Calculated properties

monoclinic ZrV$_2$SnSe$_8$ [C2, monoclinic], sheet, 2 monolayers by rMS-RPBEl -> electron affinity (EA) 5.4 eV
monoclinic CsAuSe$_2$S(0 0 1) surface [C2/c, monoclinic], 10.6 Å thin film by r²SCAN -> electron affinity (EA) 3.2 eV
orthorhombic BiAsS$_3$(0 1 0) surface [Pnma, orthorhombic], 5.7 Å thin film by HSE06 -> electron affinity (EA) 4.3 eV
SbBO$_3$, Zn-on-Sb substitution in a sheet, substituted fraction x = 1/6 by r²SCAN (remark: doubtful) -> electron affinity (EA) 6.1 eV